Computed values

Calculations on the dissociation of adsorbed MoO$_{2}$Br$_{2}$ into adsorbed MoOBr$_{2}$ and O on Br-precovered Mo(110) (5.3 Br atoms per nm²) (slab cell with a surface area of 1.12 nm²) with rev-vdW-DF2 (remark: this method missed its lab check on clean surfaces' barriers; the saddle has no imaginary mode on a rigid slab; the layer rearranges into a higher form than its reference, and a lower one may exist) yield an apparent activation energy relative to the gas-phase reactant of -3.43 eV and a change in transition-state energy from the clean surface, with both energies relative to the gas of 1.65 eV.

Calculations on the reaction Ru(cymene)(tmm)* → Ru(CH2C(CH)CH2)(cymene)* + H* on Ru(0001) precovered with 5.0 H per nm² (1.59 nm² cell, cymene: p-cymene, tmm: trimethylenemethane) with optB88-vdW//rev-vdW-DF2 (remark: the same calculation in rev-vdW-DF2 missed its lab check on clean surfaces' barriers; the search may have missed a lower arrangement of the layer; any barrier to entering the layer is left out) yield an apparent activation energy relative to the gas-phase reactant of -1.00 eV.

Calculations on the reaction Rh(C2H4)2(Cp)* → Rh(cyclo[CCHCHCHCH])(C2H4)2* + H* on Rh(211) precovered with 15.7 H per nm² (slab cell with a surface area of 1.78 nm²) with optB88-vdW//rev-vdW-DF2 (remark: the same calculation in rev-vdW-DF2 missed its lab check on clean surfaces' barriers; any barrier to entering the layer is left out) yield an apparent activation energy relative to the gas-phase reactant of -0.38 eV.

Calculations on the fragmentation of adsorbed SiF$_{3}$N(CH$_{3}$)$_{2}$ into N(CH$_{3}$)$_{2}$ and SiF$_{3}$ adspecies on Si-terminated CoSi$_{2}$(111) with RPBE//rev-vdW-DF2 (remark: only an estimate, as no saddle converged) yield an apparent activation energy relative to the gas-phase reactant of 1.78 eV.

With rev-vdW-DF2, we obtain for SiH$_{2}$F$_{2}$(ads) → SiH$_{2}$F(ads) + F(ads) on the Ir(111) surface (remark: this method missed its lab check; it probably has a faster way to split; only an estimate, as no saddle converged; a reactant or product has no intact minimum) an apparent activation energy relative to the gas-phase reactant of -0.10 eV.

With optB88-vdW//rev-vdW-DF2, we obtain for the splitting of adsorbed C$_{2}$H$_{2}$ into adsorbed CHC and one hydrogen adatom on the Al-terminated (001) face of theta-phase CuAl$_{2}$ precovered with oxygen at an areal density of 13.7 atoms/nm² (slab cell with a surface area of 1.46 nm²) (remark: the same calculation in rev-vdW-DF2 missed its lab check on clean surfaces' barriers; the layer has a lower arrangement that the search missed; the surface itself rearranges; counts from the reactant's rearranged layer; may include a further rebuilding of the surface) an apparent activation energy relative to the gas-phase reactant of 0.64 eV and a change in transition-state energy from the clean surface, with both energies relative to the gas of 1.34 eV.

Calculations on the reaction SiH2Cl2* → SiHCl2* + H* on Co/Si-terminated CoSi(100) precovered with 8.5 Cl per nm² (1.17 nm² cell) with RPBE//rev-vdW-DF2 (remark: the surface itself rearranges; getting through the layer probably has a higher barrier; the top lies below the separated reactants or products) yield an apparent activation energy relative to the gas-phase reactant of 2.12 eV.

Calculations on the elementary step *SiHI$_{3}$ → *SiHI$_{2}$ + *I on the Ni/Si-terminated (010) facet of NiSi in the cell setting with b < a < c with r2SCAN+rVV10//rev-vdW-DF2 (remark: the same calculation in rev-vdW-DF2 missed its lab check; a reactant or product has no intact minimum) yield an apparent activation energy relative to the gas-phase reactant of -2.52 eV.

Calculations on *SiHCl$_{3}$ → *SiHCl$_{2}$ + *Cl on C54-TiSi$_{2}$(111) (Si-terminated) with rev-vdW-DF2 (remark: this method missed its lab check; a lower path, on which other bonds change too, may exist) yield an apparent activation energy relative to the gas-phase reactant of 0.23 eV.

Calculations on the reaction AlH(CH3)2* → AlH(CH3)* + CH3* on Al/Ni-terminated NiAl(110) precovered with 8.5 CO per nm² (slab cell with a surface area of 0.94 nm²) with rev-vdW-DF2 (remark: this method missed its lab check on clean surfaces' barriers; any barrier to entering the layer is left out) yield an apparent activation energy relative to the gas-phase reactant of -0.36 eV.